Task: estimate the SevenNet-0 (machine-learned potential) result for W3Ru8Al (R3m) (remark: without LO-TO splitting).
Answer: highest phonon wavenumber at q = 0 (without LO–TO splitting) 401 1/cm